DFT results

According to r2SCAN with HSE06's shift, a-Si0.6B0.32Zr0.08O1.84 (remark: a learned potential made the glass) has a theoretical optical band gap Eg from the Tauc plot of 6.662 eV and a n(633 nm) of 1.499.